DFT results

At the PBE+D2 level, Si2SbAs3O14 in P3 (remark: doubtful: it includes the strain energy of another functional's geometry) shows an excess enthalpy over a mechanical mixture of P63/m SiSb2O7 and P63/m SiAs2O7 of 7.485 meV/atom. According to DFT-LDA, a neutral Al self-interstitial (Al_i) in Al2Ga2P3Sb in R3m, no. 160 (32-atom simulation cell) has a maximum host-atom displacement Δr_max of 2.522 Å.